First-principles data

Within r²SCAN+rVV10, Na replacing Sn (Na_Sn) in stannite copper cadmium tin sulfide (1-in-4 replacement) (remark: doubtful: the moment doesn't fit the electron count, so bands are partly filled on this k-mesh) is found to have a net spin magnetization integrated over the cell of 1.548 μB and a maximum atom-resolved spin moment of 0.097 μB.
Within PBEsol, Pb replacing Al (Pb_Al) (site 1 of 2) in Al2 As3 In4 P3 (P3m1) (1-in-8 replacement) (remark: doubtful: the moment doesn't fit the electron count, so bands are partly filled on this k-mesh) is found to have a net spin magnetization integrated over the cell of 0.556 μB and a maximum atom-resolved spin moment of 0.071 μB.
Within r²SCAN, Cu replacing Mg (Cu_Mg) in Ba1 Fe1 H8 Mg2 (P-3m1) (1-in-6 replacement) is found to have a net spin magnetization integrated over the cell of 1 μB and a maximum atom-resolved spin moment of 0.267 μB.
Within r²SCAN, Ga replacing Ge (Ga_Ge) in Ge1 Na2 O5 Ti1 (P4/nmm) (1-in-4 replacement) is found to have a net spin magnetization integrated over the cell of 1 μB and a maximum atom-resolved spin moment of 0.112 μB.
Within r²SCAN, a neutral As interstitial (As_i) in As2 Ga1 In5 P4 (P3m1) (36-atom host supercell) (remark: doubtful) is found to have a net spin magnetization integrated over the cell of 0.333 μB and a maximum atom-resolved spin moment of 0.057 μB.
Within mBJ, a neutral B vacancy (V_B) in Al1 B1 N2 (P-4m2) (32-atom host supercell) (remark: doubtful: the cell, or its vacuum, may be too small for this result) is found to have a net spin magnetization integrated over the cell of 1 μB and a maximum atom-resolved spin moment of 0.389 μB.
Within TM, Cu2As2ClF9 (P1) (close pair) (remark: not the ground state; doubtful: the moment doesn't fit the electron count, so bands are partly filled on this k-mesh) is found to have a net spin magnetization integrated over the cell of 2.951 μB and a maximum atom-resolved spin moment of 0.753 μB.
Within r²SCAN+D3(BJ)-ATM, C replacing N (C_N) (site 2 of 3) in α-triphosphorus pentanitride (C2/c) (1-in-20 replacement) is found to have a net spin magnetization integrated over the cell of 1 μB and a maximum atom-resolved spin moment of 0.402 μB.
Within GAM, a neutral Rb vacancy (V_Rb) (6-fold site) in F6 Rb3 Rh1 (P-1) (30-atom host supercell) is found to have a net spin magnetization integrated over the cell of 1 μB and a maximum atom-resolved spin moment of 0.281 μB.
Within HSE03, Sn replacing Se (Sn_Se) in 1T-vanadium diselenide (P-3m1) (1-in-18 replacement) (remark: doubtful) is found to have a net spin magnetization integrated over the cell of 4.923 μB and a maximum atom-resolved spin moment of 1.685 μB.
Within HISS, N substituting for O (site 2 of 3) in LiLa2MoO6 (P21/c) (1 in 24) is found to have a net spin magnetization integrated over the cell of 3 μB and a maximum atom-resolved spin moment of 0.591 μB.
Sb substituting for Se in SrCuSeF (P4/nmm) (1 in 8) was studied in DD-r²SCANH (remark: doubtful), where its net spin magnetization integrated over the cell equals 1 μB.
Within AM05, Na replacing Ge (Na_Ge) in half-Heusler TiPtGe (1-in-8 replacement) (remark: doubtful) is found to have a net spin magnetization integrated over the cell of 1.073 μB.
Within CAM-B3LYP, a neutral O interstitial in Mo2STe3 (P3m1) (36-atom cell) (remark: doubtful) is found to have a net spin magnetization integrated over the cell of 0.500 μB and a maximum atom-resolved spin moment of 0.082 μB.
Within PBEsol, Cd substituting for In in a sheet of InSbGeTe4 (1 in 4) (remark: doubtful) is found to have a net spin magnetization integrated over the cell of 0.162 μB and a maximum atom-resolved spin moment of 0.014 μB.
Within PBEsol, Re replacing Mg (Re_Mg) in NiAs-type magnesium telluride (1-in-18 replacement) is found to have a net spin magnetization integrated over the cell of 0.995 μB and a maximum atom-resolved spin moment of 0.778 μB.
Within r²SCAN+D3(BJ), a neutral N interstitial (N_i) in In1 N6 Sc5 (Pmmm) (48-atom host supercell) is found to have a net spin magnetization integrated over the cell of 1 μB and a maximum atom-resolved spin moment of 0.195 μB.
Within LDA, Ge replacing O (Ge_O) in hexagonal lithium peroxide (P63/mmc) (1-in-16 replacement) is found to have a net spin magnetization integrated over the cell of 0.001 μB and a maximum atom-resolved spin moment of 0.000 μB.
Pb substituting for In in AgCd2InS4 (I-42m) (1 in 5) was studied in LDA (remark: doubtful: the moment doesn't fit the electron count, so bands are partly filled on this k-mesh), where its net spin magnetization integrated over the cell equals 0.750 μB and its maximum atom-resolved spin moment equals 0.139 μB.
A neutral H interstitial defect (H_i) in Ca1 O4 Sb2 (C2/m) (28-atom host supercell) was studied in LDA (remark: doubtful), where its net spin magnetization integrated over the cell equals 0.333 μB and its maximum atom-resolved spin moment equals 0.051 μB.
Within WC, Sc replacing Ca (Sc_Ca) (8-fold site) in C3 Ca3 Cl2 (Cmcm) (1-in-12 replacement) is found to have a net spin magnetization integrated over the cell of 1 μB and a maximum atom-resolved spin moment of 0.436 μB.
Se replacing Br (Se_Br) in Ba2 Br1 H3 (P-3m1) (1-in-9 replacement) was studied in r²SCAN (remark: doubtful: the k-mesh, or the interpolation on it, may be too coarse), where its net spin magnetization integrated over the cell equals 0.500 μB and its maximum atom-resolved spin moment equals 0.060 μB.
Within WC, a neutral P vacancy (V_P) in Ba1 F1 Mg1 P1 (P4/nmm) (64-atom host supercell) (remark: doubtful) is found to have a net spin magnetization integrated over the cell of 0.500 μB and a maximum atom-resolved spin moment of 0.010 μB.
P substituting for Si (site 1 of 5) in Ti3Si5C8 (P3m1) (20% P) was studied in r²SCAN (remark: doubtful), where its net spin magnetization integrated over the cell equals 0.169 μB and its maximum atom-resolved spin moment equals 0.076 μB.